At the LAK on r2SCAN geometries level, a Ga atom (bonded to 4 O; 2.94 Å from the defect) at interstitial H (charge -1; as H on metal; nearest metals In at 1.7 Å, Ga at 2.9 Å, In at 2.9 Å, Ga at 3.4 Å and Ga at 3.5 Å) in low-density a-InGaZnO₄ (ρ = 5.53 g/cm³) (remark: such values missed their lab check; a learned potential made the glass; usually not the lowest form at this charge; includes a lasting rearrangement of the glass) shows a C_Q(⁷¹Ga) of 17.6 MHz.